Task: estimate the r2SCAN+U+rVV10 result for monoclinic AgCrF7 [P21/m].
Answer: density ρ 3.88 g/cm3

Task: estimate the r2SCAN result for Mn3TiN3 [Cmc21].
Answer: maximum local magnetic moment 3.48 μB, saturation magnetization 0.00 T and magnitude of the spin polarization at the Fermi level 0.00 %

Task: estimate the diffusion Monte Carlo on cohesion (with LDA's fixed nodes, against r2SCAN+rVV10) result for triclinic C8HS [P1].
Answer: ΔE_coh (DMC − DFT) -0.08 eV atom⁻¹

Task: estimate the r2SCAN result for monoclinic HfN4Si2 [P21].
Answer: density ρ 5.54 g/cm3, energy above the convex hull of competing phases 98 meV atom⁻¹ and cohesive energy 6.36 eV atom⁻¹

Q: What does r2SCAN give for monoclinic N6Ti3W [C2/m]?
A: The formation energy from the elements is -1.26 eV atom⁻¹.

Q: What does r2SCAN+rVV10 give for trigonal MnRuSb2 [P-3m1]?
A: The volume per atom is 19.9 Å^3/atom.

Task: estimate the r2SCAN+rVV10 result for NiRuTaTe2 [Pnma].
Answer: bulk modulus 56 GPa

Q: What does r2SCAN+rVV10 give for Ag2TeO2 [P321]?
A: The calculated band gap is 0.67 eV.

Q: What does r2SCAN+rVV10 give for triclinic AgBi2NiZn [P1]?
A: The net spin moment is 0.00 μB/atom.

Q: What does r2SCAN+DMFT at 600 K with a fixed double counting, paramagnetic give for monoclinic B4Co4MnW3 [Pm] (double counting: fixed, bands: r2scan, kelvin: 600)?
A: The calculated paramagnetic-phase band gap from dynamical mean-field theory is 0.0 eV, the long-time local moment from DMFT is 1.24 μB and the equal-time local moment from DMFT is 2.27 μB.

Q: What does r2SCAN give for rhombohedral Fe3Sn4V3 [R3m]?
A: The density ρ is 7.78 g/cm3, the energy above the convex hull of competing phases is 126 meV atom⁻¹, the cohesive energy is 4.08 eV atom⁻¹ and the density of states at the Fermi level is 0.67 per eV per atom.

Task: estimate the r2SCAN result for orthorhombic O5PdRuY [Pbam].
Answer: volume per atom 11.9 Å^3/atom